First-principles data

r²SCAN gives Na₂SnGeCl₆ (No. 146) (-1% uniaxial strain along [1-100]) (remark: without LO-TO splitting) a highest-frequency Γ mode without LO–TO splitting of 295 cm^-1.
r²SCAN gives Cs₂SrF₄ (No. 139) (-0.5% biaxial strain in the (001) plane) a relative change in the (001) interplanar spacing of 0.293 %.